First-principles data

CrRu₄Ga₃ intermetallic (I4/mmm)
functional: PBEsol
formation energy: -0.23 eV per atom

silver hafnium iridium oxide (Ag₂HfIrO₅) (Pm)
functional: r²SCAN
remark: the magnetic order is undecided
largest atomic moment: 0.64 μB
magnetisation: 0.07 T
size of the spin polarisation at Fermi level: 14 %

zinc hafnium sulfide (Zn₃HfS₅) (Pmma)
functional: r2SCAN+rVV10
density: 4.91 g/cm³
energy above competing phases: 30 meV/atom
cohesive energy: 4.23 eV/atom

Cs3Ba2Be3F13 (P63/m)
functional: HSE06
calculated band gap: 7.75 eV

magnesium silicide (MgSi₅) (P2₁/m)
functional: r²SCAN
volume: 19.9 Å³ per atom

Zn3MnVN4 (P21)
functional: r²SCAN
remark: the magnetic order is undecided
largest atomic moment: 3.43 μB
magnetisation: 0.43 T
size of the spin polarisation at Fermi level: 79 %
lead of parallel spins over the best other order: 0.0 meV per magnetic atom

Cu₂₅Al₇ intermetallic (Fm3̄m)
functional: r²SCAN
density: 7.68 g/cm³
cohesive energy: 3.98 eV/atom
states at Fermi level: 0.287 per eV per atom

manganese gallium germanide (Mn₂GaGe) (P4/mmm), (103) surface plane
functional: r²SCAN
work function: 4.37 eV